DFT results

r2SCAN + T-matrix and Boltzmann transport gives Bi on C's site in 3C-SiC [F-43m] (charge +1, no free-carrier scattering, 1e20 defects/cm³, 300 K, relaxation-time approximation) (remark: this method missed its lab check on dopants that give free carriers; the defect's scattering is probably a little low) a vibrational frequency below which modes carry 50% of the phonon heat flux of 5.9 THz and a mean free path below which phonons carry 50% of the heat of 110 nm.
r2SCAN + T-matrix and Boltzmann transport gives interstitial H (H_i) in cubic carbon (C) [Fd-3m, no. 227] (defect charge -1, conc. 1E20 cm-3, temp. 300 K, relaxation-time approx., w/o free-carrier scattering) (remark: this method missed its lab check on dopants that give free carriers) a vibrational frequency below which modes carry 50% of the phonon heat flux of 8.1 THz and a mean free path below which phonons carry 50% of the heat of 840 nm.